First-principles data

elementary step SiHCl3* → SiHCl2* + Cl* on Si-terminated MoSi2(10-11) (hexagonal phase) | optB88-vdW//rev-vdW-DF2 (remark: not checked against measurements) | reaction energy at infinite separation of the adsorbed species -0.67 eV
polar orthorhombic (Pca21) HfO2 with Al on 12.5% of the cation sites and compensating vacancies on 3.12% of the O sites, with the dopants filling adjacent cation planes in turn, normal to the polar phase's b axis, stress-free, Hf28Al4O62 cell, single domain, axis 1 the long one and 3 along the polarization as counted from fluorite | PBEsol (remark: not checked against measurements) | d33 -2.9 pm/V | d31 -2.3 pm/V | d32 -1.6 pm/V | d15 -4.9 pm/V | d24 5.8 pm/V | d33,f with in-plane substrate clamping, along c -4.18 pm/V